Simulation summary

formula & space group & system & functional & result \\
\hline
tetragonal TaRhPtZn & I$\bar{4}$m2, No. 119 & - & PET-OMat-S (machine-learned potential) & elastic constant C44 90.05 GPa; Poisson's ratio (Hill average) 0.340 \\
trigonal ZrPt$_2$O$_6$ & P$\bar{3}$1m, No. 162 & - & DFT-PBEsol & lowest optical phonon at the zone centre (negative if imaginary) 154.2 cm⁻¹; mean electronic relative permittivity 8.354; mean lattice thermal conductivity at 300 K 27.23 W/(m K); lattice thermal conductivity across the c axis at 300 K 31.43 W/(m K); lattice thermal conductivity along the c axis at 300 K 18.82 W/(m K); mean lattice thermal conductivity at 300 K with a single isotope of each element 27.81 W/(m K) \\
BaB2GeO6 & R-3 & +1.5% uniaxial strain along [0001] & TM & volume 11.8 Å³/atom \\
Cr3Si-type Nb$_3$Rh & - & uniaxially strained by -0.5% along [110] & DFT-HSE06 & lowest optical phonon at the zone centre (negative if imaginary) 111.9 cm⁻¹ \\